Calculations on intermetallic HfPb2 in P4/nmm with SevenNet-l3i5 (machine-learned potential) (remark: without LO-TO splitting) yield a highest-frequency Γ mode without LO–TO splitting of 112 cm-1.

With HSE06, we obtain for Al2GaInSb2As2 in Cm (uniaxially strained by +3.6% along [010]) a volume per atom of 27.7 Å³ per atom.

With PET-OMat-S (machine-learned potential), we obtain for CaCo3ZnAl in P2/m (remark: without LO-TO splitting) a highest-frequency Γ mode without LO–TO splitting of 356 cm-1.

Calculations on AlZnAsS in R3m (biaxial ε∥ = -2.4%, (0001) plane) with MS-B86bl yield a volume per atom of 21.0 Å³ per atom.